Computed values

| Crystal | Symmetry | Case | Method | Remark | Result |
|---|---|---|---|---|---|
| SnFe2Sr3O9 | P-3 | neutral Sr-site vacancy (V_{Sr}) (site 1 of 2), 45-atom host supercell | hybrid DFT (HSE06) | - | DOS within ~0.4 eV of EF 0.124 states/eV per atom; spin polarisation of the electronic states near the Fermi level 68.80 %; total spin moment per cell 22 μB; largest on-site spin moment 3.489 μB |
| Ga2In5P3Sb4 | Cm | In-site Si (Si_{In}) (site 3 of 5), 1 out of 15 | SOGGA | doubtful | substitutional energy 0.56 eV |
| Ag6LaSr2 | - | (10-10)-cut slab, film thickness ca. 14 Å, Miller–Bravais indices {11-20} in the hexagonal parent, Au substitution at the outermost Ag positions | DFT (r2SCAN) | doubtful | DOS within ~0.2 eV of EF 0.490 states/eV per atom |
| CaCu4P2 | P42/mnm | (001) surface, 5.6 Å film | SOGGA | doubtful: it includes the strain energy of another functional's geometry | surface energy γ 1.39 J m-2 |